First-principles data

r2SCAN+D4 run on Ba3ZnO4 (space group Cmmm) finished: calculated energy band gap = 1.73 eV
PBEsol run on FeCo4Pd (space group P2/m) finished: lowest optical phonon frequency at Γ (imaginary shown as negative) = 109.4 cm-1
PBEsol+SOC run on TiCrRu2Ir4 (space group P4/mmm) finished: mean density of states in a window of roughly ±0.4 eV centred on E_F = 0.865 states/eV per atom
HSE06 run on Re3Al2Si4 (space group C2) (remark: doubtful: it includes the strain energy of another functional's geometry) finished: formation enthalpy = -0.42 eV/atom
r²SCAN run on RbSnAs (space group R3m) finished: V/N = 33.9 Å3/atom
r²SCAN run on BeZnTe2 (space group P3m1), ε_biax = -2.25% in the (0001) plane finished: E_strain = 10.77 meV per atom, mean in-plane stress σ_∥ (positive = tensile) = -3.031 GPa
SevenNet-0 (machine-learned potential) run on TaMoPt6 (space group P-6m2) finished: K_0 = 240 GPa
PBEsol run on CsTlO2 (space group R-3m), -2.25% biaxial strain in the (0001) plane finished: V/N = 17.5 Å3/atom
MS2 run on Sc2RuNi (space group Fm-3m) finished: V/N = 15.9 Å3/atom
r²SCAN run on Zr6IrPd (space group I4/mmm), in the Ti6IrPd lattice finished: electrical resistivity at 300 K = 28.3 micro-ohm cm
MACE-MPA-0 (machine-learned potential) run on K3GaP2O8 (space group C2/m) finished: formation enthalpy = -2.33 eV/atom
mBEEF run on SrCaPBr (space group R3m) finished: orientationally averaged effective hole mass (harmonic average) = 0.946 mₑ
HSE06 run on ordered Mg0.75Zn0.25O (space group Pmm2), pressurized to 8 GPa finished: calculated E_g (direct) = 4.849 eV
r2SCAN+D3(BJ) run on vanadous chloride (space group C2/m), shear strain of +4.5% between the [010] and [001] directions finished: highest Γ-point phonon frequency of the simulation cell = 317.5 cm-1, max. atomic spin moment m_s = 2.562 μ_B, E_strain = 1.058 meV per atom, tangential stress = 0.354 GPa
PBEsol run on magnesium boronitride (space group P4/mmm) finished: calculated energy band gap = 0.19 eV
SevenNet-0 (machine-learned potential) run on BaInGe (space group Pnma) finished: V/N = 31.0 Å3/atom
PBEsol run on Si6GeC5 (space group P31m) (remark: without LO-TO splitting) finished: ω_max(Γ) = 803 cm-1
HISS run on K2CaCdBiSb (space group I212121) finished: K_0 = 22 GPa
PBEsol run on ZrRuCoGa (space group F-43m) finished: formation enthalpy = -0.52 eV/atom
PBEsol run on W3Nb (space group Pm-3n) finished: electrical resistivity at 300 K = 38.6 micro-ohm cm
HSE06 run on HfNb3Sn2 (space group Amm2) finished: mean density of states in a window of roughly ±0.2 eV centred on E_F = 0.527 states/eV per atom
r²SCAN run on Nb2TaMo (space group Pmmm) finished: mean density of states in a window of roughly ±0.2 eV centred on E_F = 1.090 states/eV per atom, mean Fermi velocity ⟨v_F⟩ = 5.645 10⁵ m/s, Voigt–Reuss–Hill shear modulus = 43.64 GPa, isotropic Young's modulus in the Voigt–Reuss–Hill (VRH) scheme = 122.2 GPa, Poisson's ratio from the Hill-averaged bulk and shear moduli = 0.400, speed of sound (longitudinal, polycrystalline) = 4.867 km s⁻¹
optB86b-vdW run on Fr4ZnAs2 (space group R-3m) finished: V/N = 46.2 Å3/atom
PBEsol run on CaYIrRh3 (space group R3m) finished: V/N = 17.3 Å3/atom